- rhenium substituting for molybdenum next to one hydrogen adatom in free-standing monolayer 2H-MoS₂: dielectric-dependent range-separated hybrid r²SCAN most stable charge with Fermi level in mid gap 0.00 e, highest stable charge 2 e, lowest stable charge 0.00 e
- substitutional defect Sb_In in an unsupported InSe sheet one monolayer thick: DFT-HSE06 most stable charge with Fermi level in mid gap 0.00 e, highest stable charge 2 e, lowest stable charge 0.00 e
- Sb adatom on a freestanding 1T-phase SnS₂ monolayer: rev-vdW-DF2 (remark: a further charge may be stable) most stable charge with Fermi level in mid gap 1 e
- 4% biaxially tensile-strained free-standing ML 2H-WS₂ containing one C_S defect: DFT-HSE06 most stable charge with Fermi level in mid gap 0.00 e, highest stable charge 0.00 e, lowest stable charge -1 e
- Re_W in free-standing monolayer 2H-WSe₂: rev-vdW-DF2 most stable charge with Fermi level in mid gap 1 e
- an adatom of Ag on free-standing monolayer h-BN: dielectric-dependent range-separated hybrid r²SCAN most stable charge with Fermi level in mid gap 0.00 e, highest stable charge 1 e, lowest stable charge -1 e
- Ni adatom on free-standing monolayer phosphorene: dielectric-dependent range-separated hybrid r²SCAN most stable charge with Fermi level in mid gap 0.00 e, highest stable charge 1 e, lowest stable charge 0.00 e
- substitutional defect Nb_W in an unsupported WSi₂N₄ sheet one monolayer thick: dielectric-dependent range-separated hybrid r²SCAN most stable charge with Fermi level in mid gap -1 e, highest stable charge 0.00 e, lowest stable charge -1 e
- Se-substitutional F in freestanding ML 1T-SnSe₂: rev-vdW-DF2 most stable charge with Fermi level in mid gap 1 e
- substitutional S on the Se site in a freestanding puckered SnSe monolayer: r²SCAN+rVV10 most stable charge with Fermi level in mid gap 0.00 e
- Nb replacing one Mo atom in an isolated Janus MoSSe monolayer of 2H type: rev-vdW-DF2 most stable charge with Fermi level in mid gap -1 e
- vacancy of S beside a vacancy of S in free-standing monolayer PdS2 (pentagonal): DFT-HSE06 most stable charge with Fermi level in mid gap 0.00 e, highest stable charge 1 e, lowest stable charge -1 e
- Pt-substitutional Ag in freestanding ML 1T-PtS₂: dielectric-dependent range-separated hybrid r²SCAN most stable charge with Fermi level in mid gap 0.00 e, highest stable charge 1 e, lowest stable charge -1 e
- Se on S's site in free-standing monolayer WSSe (Janus 2H): rev-vdW-DF2 most stable charge with Fermi level in mid gap 0.00 e
- Hf on Mo's site beside a vacancy of Te in free-standing monolayer 2H-MoTe2: r²SCAN+rVV10 most stable charge with Fermi level in mid gap -1 e
- extra Se atom at an interstitial site inside free-standing monolayer GaSe: DFT-HSE06 most stable charge with Fermi level in mid gap 0.00 e, only stable charge 0.00 e
- an adatom of Au on free-standing monolayer 1T-HfS2: DFT-HSE06 most stable charge with Fermi level in mid gap 1 e, highest stable charge 1 e, lowest stable charge -1 e
- S-substitutional P in freestanding ML 1T-ZrS₂: r²SCAN+rVV10 (remark: a further charge may be stable) most stable charge with Fermi level in mid gap -1 e
- substrate-free 1L 1T-PtSe₂ containing an intralayer Se interstitial: DFT-HSE06 (remark: a further charge may be stable) most stable charge with Fermi level in mid gap 0.00 e, highest stable charge 1 e, lowest stable charge -1 e
- substitutional defect Se_S in an unsupported GaS sheet one monolayer thick: DFT-HSE06 most stable charge with Fermi level in mid gap 0.00 e, only stable charge 0.00 e
- W_ad on free-standing ML 2H-WTe₂: dielectric-dependent range-separated hybrid r²SCAN (remark: a charge is only barely stable) most stable charge with Fermi level in mid gap 0.00 e, highest stable charge 1 e, lowest stable charge -1 e
- H adatom on a freestanding 1T-phase HfSe₂ monolayer: DFT-HSE06 most stable charge with Fermi level in mid gap 1 e, highest stable charge 1 e, lowest stable charge -1 e
- Zr-substitutional Se in freestanding ML 1T-ZrSe₂: r²SCAN+rVV10 most stable charge with Fermi level in mid gap 0.00 e
- In_Se in free-standing monolayer 2H-MoSe₂: r²SCAN+rVV10 most stable charge with Fermi level in mid gap 0.00 e
- hydrogen ad-atom on a free-standing GaTe sheet one layer thick: dielectric-dependent range-separated hybrid r²SCAN most stable charge with Fermi level in mid gap 1 e, highest stable charge 1 e, lowest stable charge -1 e
- adsorbed O adatom on a free-standing single puckered layer of GeS: r²SCAN+rVV10 most stable charge with Fermi level in mid gap 0.00 e